Calculated properties

## tetragonal BiFeO3 (BFO) [P4mm, no. 99]
r²SCAN+U results
net spin moment: 0.0 Bohr magnetons per atom
experiment: BiFeO3 (perovskite): saturation moment per atom = 0.01 μB (in a saturating field, 5 K, weak ferromagnetism of canted antiferromagnet, epitaxial film, SQUID magnetometry)

## hexagonal TiTaWGeC2 [P63mc, no. 186]
r²SCAN results
net spin moment: 0.0 Bohr magnetons per atom

## hexagonal Ta4Ni3B2 [P-62m, no. 189]
r²SCAN results
remark: the magnetic order is undecided
net spin moment: 0.1 Bohr magnetons per atom

## Ta3CoB5 [R32]
r²SCAN results
net spin moment: 0.0 Bohr magnetons per atom

## hexagonal Hf3Nb2Al3N [P63/mcm, no. 193]
r²SCAN results
net spin moment: 0.0 Bohr magnetons per atom

## monoclinic Sr2BeSi2O7 [C2/c, no. 15]
r²SCAN results
net spin moment: 0.0 Bohr magnetons per atom

## tetragonal NaCuTa2O6 [P42/nmc, no. 137]
r²SCAN results
net spin moment: 0.0 Bohr magnetons per atom

## tetragonal Pb4ZrTi3O12 (PZT 25/75) [I4mm, no. 107]
r²SCAN results
net spin moment: 0.0 Bohr magnetons per atom